{"compound": "Sn2GeSiO8", "space_group": "No. 2", "method": "GGA-PBEsol", "mean atomic volume [Å³ per atom]": 10.3}
{"compound": "stannite Cu2CdGeSe4", "space_group": "I-42m", "system": "(100) surface, 8.6 Å film", "method": "r²SCAN", "remark": "doubtful: it includes the strain energy of another functional's geometry", "γ_surf [J/m2]": 0.74}
{"compound": "Ga(010) surface", "space_group": "No. 64", "system": "slab thickness = 11.5 Å", "method": "DFT-LDA", "work function Φ [eV]": 4.60, "lab value": "Ga (Cmce): work function 4.4 eV (polycrystal)"}
{"compound": "InAlPAs(11-20) surface", "space_group": "No. 160", "system": "slab thickness = 6.2 Å", "method": "RPBE+D3", "conduction band minimum below the vacuum level [eV]": 4.62}
{"compound": "InAlS3", "space_group": "No. 8", "method": "PBE+D3(BJ)", "formation enthalpy [eV per atom]": -0.85}
{"compound": "HfZrSi2", "space_group": "No. 26", "method": "SevenNet-0 (machine-learned potential)", "B_0 [GPa]": 144}
{"compound": "4H-ZnS(11-20) surface", "space_group": "No. 186", "system": "slab thickness = 3.8 Å", "method": "RPBE", "conduction band minimum below the vacuum level [eV]": 2.63, "lab value": "ZnS (phase not stated): electron affinity 3.9 eV (300 K)"}
{"compound": "Sn2SSe", "space_group": "P21/m", "system": "sheet, 2 layers", "method": "rev-vdW-DF2", "cleavage energy [J/m2]": 0.50}
{"compound": "cuprite (Cu2O)", "system": "(111) face, slab thickness = 9.9 Å", "method": "PBE+U", "γ_surf [J/m2]": 0.84}
{"compound": "LiCo3Fe3Si2Ge2", "space_group": "R3m", "method": "GGA-PBE", "density of electronic states g(E) within roughly 0.4 eV on either side of the Fermi level [states/eV per atom]": 0.781, "DOS spin polarization near E_F [%]": -41.44, "maximum local spin moment [μB]": 1.820, "ΔE_mix vs. R3m LiCo3Fe3Ge4 and R3m LiCo3Fe3Si4 [meV per atom]": 7.077}
{"compound": "monoclinic InSe", "space_group": "C2/m", "method": "DFT-LDA", "remark": "doubtful: it includes the strain energy of another functional's geometry", "formation enthalpy [eV per atom]": -0.51, "lab value": "InSe (phase not stated): formation enthalpy -118 kJ/mol (powder, 298.15 K, uncertainty 13 kJ/mol, auxiliary data not documented, oxygen combustion calorimetry)"}
{"compound": "Heusler Ni2MnSn", "space_group": "Fm-3m", "system": "(110) surface, 8.4 Å film", "method": "DFT-LDA", "work function Φ [eV]": 4.73}